Calculated properties

When a sheet of Cd2SSe is calculated with WC (remark: doubtful), the electron affinity (EA) is 4.73 eV.
We ran TPSS on a nanosheet of InS (indium sulfide) (+0.75% uniaxial strain in its plane, at right angles to a shortest lattice vector) and found that its electron affinity (EA) is 4.32 eV.
We ran PBE0@PBE on a nanosheet of HfNBr (+2% biaxial strain in its plane) and found that its electron affinity (EA) is 3.48 eV.
When a sheet of BiSb3Se2Te4 (+0.5% biaxial strain in its plane) is calculated with PBE+D3(BJ), the electron affinity (EA) is 4.44 eV.
We ran PBEsol on a nanosheet of MoSeTe (+2.4% biaxial strain in its plane) (remark: doubtful) and found that its electron affinity (EA) is 4.45 eV.
When a nanosheet of AgCl (silver chloride) is calculated with r2SCAN+D3(BJ), the electron affinity (EA) is 4.78 eV.
We ran WC on a nanosheet of WSeTe (+1.2% biaxial strain in its plane) and found that its electron affinity (EA) is 3.70 eV.
We ran PBE on a nanosheet of ordered W0.5Mo0.5O3 (remark: doubtful) and found that its electron affinity (EA) is 7.49 eV.
We ran revPBE on a nanosheet of BiNbS2Se2 (+1.5% biaxial strain in its plane) (remark: doubtful) and found that its electron affinity (EA) is 5.04 eV.
We ran WC on a nanosheet of PbO (lead oxide) and found that its electron affinity (EA) is 2.06 eV.
When a sheet of SnSSe (-1.2% uniaxial strain along a shortest lattice vector) is calculated with r2SCAN (remark: doubtful), the electron affinity (EA) is 5.37 eV.
When a nanosheet of Hf2TiSnS8 (hafnium titanium tin sulfide) (+0.5% uniaxial strain in its plane, at right angles to a shortest lattice vector) is calculated with PBEsol, the electron affinity (EA) is 5.73 eV.